DFT results

- Ru<sub>4</sub>ScZr<sub>3</sub>(10-10) slab (R-3m), 6.6-Å-thick slab: DFT-r2SCAN density of states within about 0.2 eV of the Fermi level 0.720 states/eV per atom